Computed values

According to HSE06, orthorhombic BaLa$_2$Se$_4$ (Cmcm, orthorhombic) has a computed band gap E$_g$ of 2.0 eV. According to r2SCAN, trigonal LiAsTeO$_6$ (P$\bar{3}$1c, trigonal) has a distance between the nearest arsenic and oxygen atoms of 1.84 angstrom, a distance between the nearest tellurium and oxygen atoms of 1.93 angstrom and a distance between the nearest lithium and oxygen atoms of 2.25 angstrom. According to r2SCAN, tetragonal LaPt$_2$SnSb (P4/nmm, tetragonal) has a reflectivity (450 nm) of 41 %, a reflectivity (550 nm) of 49 %, a reflectivity (633 nm) of 46 % and a reflectivity (650 nm) of 46 %. At the r2SCAN+rVV10 level, rhombohedral Ba$_{10}$N$_5$Cl$_4$F (R$\bar{3}$m, rhombohedral) shows an electron occupation of the 5p subshell per barium atom of 5.9, a DOS-weighted average of E − E$_{VBM}$ over occupied Ba 5p states of -12.57 eV, an electron occupation of the 2p subshell per nitrogen atom of 4.8, a DOS-weighted average of E − E$_{VBM}$ over occupied N 2p states of -0.47 eV, an electron occupation of the 3p subshell per chlorine atom of 5.7 and a DOS-weighted average of E − E$_{VBM}$ over occupied Cl 3p states of -4.71 eV. At the r2SCAN level, orthorhombic Ta$_2$NiRh$_2$ (Cmc2$_1$, orthorhombic) shows an imaginary dielectric function ε$_2$ (interband only) at 3 eV of 25 and an imaginary dielectric function ε$_2$ (interband only) at 5 eV of 15. At the r2SCAN level, LaCu2AlSn (P4/nmm) shows a color coordinate L* of 74, an a* (CIELAB colour) of 1, a CIE b* of -1 and a CIELAB chroma C* of 1. According to r2SCAN, trigonal ZrTi$_3$C$_2$Sb$_2$ (P3m1, trigonal) has a main component V$_{zz}$ of the EFG tensor at Zr of 3.59 ×10²¹ V/m², an asymmetry parameter of the electric field gradient at Zr of 0.00, a magnitude of the Zr quadrupole coupling constant of 15.3 MHz and a highest ν$_{NQR}$(Zr) of 4.59 MHz. According to r2SCAN, MnAu6Sn (P4/mmm) has a density of states at the Fermi energy including spin-orbit interaction of 0.37 per eV per atom.